First-principles data

| Compound | Symmetry | Case | Functional | E_vac − E_VBM [eV] |
|---|---|---|---|---|
| NbVO5 | Pmn21 | (100) surface, 5.6 Å film | PBE | 7.2 |
| CdCl2 (cadmium chloride) | R-3m, no. 166 | two-dimensional (2D) nanosheet, 4-layer-thick film | vdW-DF-cx | 7.9 |
| BaAgAs (barium silver arsenide) | P6_3/mmc, no. 194 | (11-20) facet, t_film = 9.1 Å | HSE06 | 3.6 |
| AgCuAs2S2 | Pmn21 | (100) surface, 5.8 Å film | LDA | 5.2 |
| (11-20)-oriented CaGaGeH surface | P3m1, no. 156 | t_film = 8.3 Å | HSE06@PBE | 4.3 |
| lonsdaleite (C) | P63/mmc | (0001) surface, 10.4 Å film, hydrogen-capped | PBEsol | 3.2 |
| (110)-oriented HfSiO4 surface | F-43m, no. 216 | t_film = 8.7 Å | PBE0@PBE | 7.5 |
| ZnSnO3 (zinc tin oxide) | C2/m, no. 12 | (100) facet, t_film = 18.9 Å | HSE06@PBE | 7.6 |